Simulation summary

At the detailed balance with unit sticking on optB88-vdW//rev-vdW-DF2 level, Al(CH3CH(CH2)CH3)2(iPr-amd) adsorbed on Al-terminated Ni2Al3(10-11) (iPr-amd: N,N'-diisopropylacetamidinate) (remark: the same calculation in rev-vdW-DF2 missed its lab check on binding energies; some starts fell apart, so it may be short-lived) shows a log10 of the desorption rate constant in s⁻¹ (200 °C) of 2.7, a log10 of the desorption rate constant in s⁻¹ (300 °C) of 6.1 and a log10 of the desorption rate constant in s⁻¹ (400 °C) of 8.4.
At the detailed balance with unit sticking on optB88-vdW//rev-vdW-DF2 level, Si2H6* on Si/Ti-terminated Ti5Si3(0001) (remark: the same calculation in rev-vdW-DF2 missed its lab check on binding energies; the program warned about an electronic state) shows a log10 of the desorption rate constant in s⁻¹ (200 °C) of -8.9, a log10 of the desorption rate constant in s⁻¹ (300 °C) of -4.4 and a log10 of the desorption rate constant in s⁻¹ (400 °C) of -1.3.
According to detailed balance with unit sticking on RPBE//rev-vdW-DF2, Al(EtCp)(CH3)2 adsorbed on Al-terminated NiAl(100) (remark: the same calculation in rev-vdW-DF2 missed its lab check on binding energies; an adsorbate's ring lies on the surface, and has nearly left its metal) has a log10 of the desorption rate constant in s⁻¹ (200 °C) of 9.5, a log10 of the desorption rate constant in s⁻¹ (300 °C) of 11.4 and a log10 of the desorption rate constant in s⁻¹ (400 °C) of 12.8.
According to detailed balance with unit sticking on optB88-vdW//rev-vdW-DF2, Cu(P(CH3)3)(acac) adsorbed on Al/Cu-terminated θ-CuAl2(101) (acac: acetylacetonate) (remark: the same calculation in rev-vdW-DF2 missed its lab check on binding energies; some starts fell apart, so it may be short-lived) has a log10 of the desorption rate constant in s⁻¹ (200 °C) of -10.9, a log10 of the desorption rate constant in s⁻¹ (300 °C) of -5.8 and a log10 of the desorption rate constant in s⁻¹ (400 °C) of -2.2.